Simulation summary

1. orthorhombic KTbZnTe3 in Cmcm: r²SCANh mean atomic volume 33.6 Å^3/atom
2. cubic ScPd(111) slab in Pm-3m: r²SCAN WF 3.42 eV
3. tetragonal InSn2Sb in I-42d: r²SCAN+rVV10 net magnetic moment μ 0.00 μ_B/atom
4. monoclinic Zr2CuGe2 in C2/m: r²SCAN net magnetic moment μ 0.00 μ_B/atom